1. ordered Sc0.75Al0.25N in R-3m, (11-20) facet, 4.7 Å slab: PW91 ionization potential 3.21 eV
2. CuPt-ordered GaAs0.5Sb0.5, (11-20) facet, 8.5 Å slab: PBE+D3(BJ) ionization potential 4.72 eV
3. alpha-quartz SiO2, (0001) facet, 16.3 Å slab: PBE+D3(BJ) ionization potential 8.12 eV [experiment: SiO2 (amorphous): ionisation energy = 9.4 eV]
4. YSc2InN4 in I4/mmm, (100) facet, 4.6 Å slab: HSEsol ionization potential 4.13 eV
5. zircon-type ZrSiO4, (110) facet, 7.0 Å slab: HSE06@PBE ionization potential 9.05 eV
6. CdGeO3 in R-3c, (11-20) surface, 7.9 Å film: rev-vdW-DF2 ionization potential 6.75 eV
7. Ga2S3 in R-3c, (11-20) surface, 12.4 Å film: PBE ionization potential 6.49 eV
8. PbSnTe2, (110) thin film, slab thickness ca. 10 Å, Miller indices {100} referred to the underlying cubic lattice: r²SCAN ionization potential 4.05 eV